Calculated properties

We ran r²SCAN+rVV10 on the band of the antisymmetric deformation of CH3 bonded to N (4 modes per cell) at the reacting site after the step O-H* + O-Hf(C5H5)(NMe2)2* → (O)2Hf(C5H5)(NMe2)* + HNMe2 (earlier: HfCp(NMe2)3 binds at O-H and loses NMe2 as HNMe2) on OH-terminated amorphous SiO2 (4.1 OH nm⁻²) (1.5 nm² supercell) (remark: not checked against measurements; one small patch, and a learned potential made the glass; the product may have lower forms) and found that its infrared band strength per cell for out-of-plane polarisation is 7.3 km/mol.

When the band of the wag of AsH2 bonded to Si (one mode per cell) at the reacting site after the step AsH3(g) → AsH2* + H* (at two bonded surface atoms (bare Si and bare Si)) on otherwise H-terminated Si(110) (1.3 nm² supercell) is calculated with DFT-PBEsol (remark: not checked against measurements; the product may have lower forms; rough, from few k-points), the IR intensity per cell summed over both in-plane directions is 21 km/mol.